DFT results

WC predicts that a (1 1 0) slab of WCr8 [I4/mmm] (d_slab = 18.2 Å) has a work function of 4.63 eV.
HSE predicts that a (1 0 0) slab of BaInAs [Pnma] (d_slab = 7.8 Å) has a work function of 3.33 eV.
optB88-vdW gives a (0 1 0) slab of Pd2B [Pnnm] (d_slab = 7.6 Å) a work function of 4.63 eV.
When Fe2B (I4/mcm) is measured, the work function is 3.3 eV. GGA-PBEsol gives a (1 0 1) slab of CuAl2-type Fe2B (d_slab = 4.8 Å) a work function of 4.44 eV.
r²SCAN predicts that the (110) surface of RuPt3 [P4/mmm] (7.7 Å film) has a work function of 5.50 eV.
r²SCAN predicts that a (1 0 0) slab of Ru2PtCuAl2 [Cmmm] (d_slab = 8.3 Å) has a work function of 4.86 eV.
LDA gives a sheet of CaGe2As2 [R-3m] (3 layers) (remark: doubtful) a work function of 4.06 eV.
AM05 gives the (11-20) surface of V2AlN [P63/mmc] (7.1 Å film) a work function of 3.45 eV.
r²SCAN predicts that a (001)-oriented slab of Mg5In2Sn2 (ca. 12 Å thick, in the ordered crystal's own setting) has a work function of 3.71 eV.
rMS-RPBEl gives the (101) surface of ScTi4Ir5 [P4/mmm] (8.7 Å film) a work function of 3.69 eV.
GGA-PBEsol gives a (0 1 0) slab of TiTaO4 [P2/c] (d_slab = 5.6 Å) a work function of 3.88 eV.
HSE gives a (10-10) slab of Zr2V3Ru [P63/mmc] (d_slab = 9.0 Å) a work function of 3.35 eV.